Formula	System	Functional	Average distance between the defect C atom and 2 neighboring C atoms [Å]	O–C bond length at the defect [Å]
4H-SiC	Cᵢ-Oᵢ pair, 4H polytype, charge +1, Cs symmetry	RPBE at r2SCAN's lattice	1.457	1.472